Simulation summary

C15 Rh<sub>2</sub>Lu in Fd-3m
functional: r2SCAN meta-GGA
remark: metallic, and in good metals electrons carry most of the heat
κ<sub>el</sub> at room temperature from the Wiedemann–Franz relation: 28 W m⁻¹ K⁻¹
Pugh's ductility index (B/G): 2.41
v<sub>l</sub>: 4.73 km/s
transverse acoustic velocity: 2.45 km/s
mean acoustic wave velocity: 2.74 km/s
Θ<sub>D</sub>: 317 K
κ<sub>min</sub>: 0.81 W m⁻¹ K⁻¹

Hf<sub>2</sub>Ge in I4/mcm
functional: r2SCAN meta-GGA
remark: metallic, and in good metals electrons carry most of the heat
κ<sub>el</sub> at room temperature from the Wiedemann–Franz relation: 31 W m⁻¹ K⁻¹
Pugh's ductility index (B/G): 1.39
v<sub>l</sub>: 4.73 km/s
transverse acoustic velocity: 2.87 km/s
mean acoustic wave velocity: 3.17 km/s
Θ<sub>D</sub>: 353 K
κ<sub>min</sub>: 0.81 W m⁻¹ K⁻¹

Sn<sub>2</sub>Al<sub>3</sub>CoY<sub>3</sub> in P-62m
functional: r2SCAN meta-GGA
remark: metallic, and in good metals electrons carry most of the heat
κ<sub>el</sub> at room temperature from the Wiedemann–Franz relation: 23 W m⁻¹ K⁻¹
Pugh's ductility index (B/G): 1.32
v<sub>l</sub>: 5.35 km/s
transverse acoustic velocity: 3.28 km/s
mean acoustic wave velocity: 3.63 km/s
Θ<sub>D</sub>: 389 K
κ<sub>min</sub>: 0.86 W m⁻¹ K⁻¹

ordered AuIn<sub>0.5</sub>Al<sub>1.5</sub> in P-4m2
functional: r2SCAN meta-GGA
remark: metallic, and in good metals electrons carry most of the heat
κ<sub>el</sub> at room temperature from the Wiedemann–Franz relation: 100 W m⁻¹ K⁻¹
Pugh's ductility index (B/G): 2.94
v<sub>l</sub>: 4.31 km/s
transverse acoustic velocity: 2.08 km/s
mean acoustic wave velocity: 2.34 km/s
Θ<sub>D</sub>: 260 K
κ<sub>min</sub>: 0.65 W m⁻¹ K⁻¹

Al<sub>5</sub>Ga in P-3m1
functional: r2SCAN meta-GGA
remark: metallic, and in good metals electrons carry most of the heat
κ<sub>el</sub> at room temperature from the Wiedemann–Franz relation: 200 W m⁻¹ K⁻¹
Pugh's ductility index (B/G): 2.93
v<sub>l</sub>: 5.98 km/s
transverse acoustic velocity: 2.89 km/s
mean acoustic wave velocity: 3.25 km/s
Θ<sub>D</sub>: 384 K
κ<sub>min</sub>: 1.0 W m⁻¹ K⁻¹

MnCo2Sn3 in Cmmm
functional: r2SCAN meta-GGA
remark: metallic, and in good metals electrons carry most of the heat
PBEsol Wiedemann-Franz electronic thermal conductivity κ<sub>el</sub> at room temperature: 15 W m⁻¹ K⁻¹
Pugh's ductility index (B/G): 1.65
v<sub>l</sub>: 4.66 km/s
transverse acoustic velocity: 2.70 km/s
mean acoustic wave velocity: 3.00 km/s
Θ<sub>D</sub>: 341 K
κ<sub>min</sub>: 0.82 W m⁻¹ K⁻¹

Al<sub>5</sub>Rh<sub>4</sub>Ru in P4/mmm
functional: r2SCAN meta-GGA
remark: metallic, and in good metals electrons carry most of the heat
κ<sub>el</sub> at room temperature from the Wiedemann–Franz relation: 140 W m⁻¹ K⁻¹
Pugh's ductility index (B/G): 1.75
v<sub>l</sub>: 6.84 km/s
transverse acoustic velocity: 3.89 km/s
mean acoustic wave velocity: 4.33 km/s
Θ<sub>D</sub>: 545 K
κ<sub>min</sub>: 1.5 W m⁻¹ K⁻¹

Lu2AlSi2 in Immm
functional: r2SCAN meta-GGA
remark: metallic, and in good metals electrons carry most of the heat
κ<sub>el</sub> at room temperature from the Wiedemann–Franz relation: 35 W m⁻¹ K⁻¹
Pugh's ductility index (B/G): 1.48
v<sub>l</sub>: 4.98 km/s
transverse acoustic velocity: 2.97 km/s
mean acoustic wave velocity: 3.29 km/s
Θ<sub>D</sub>: 368 K
κ<sub>min</sub>: 0.86 W m⁻¹ K⁻¹